DFT results

At the r2SCAN level, HgGe5Si2SbAs [P3m1] shows a G of 21 GPa and a Young's modulus of 51 GPa.
At the HSE06 level, SnGe2O6 [P-31m] shows a calculated E_gap of 3.46 eV.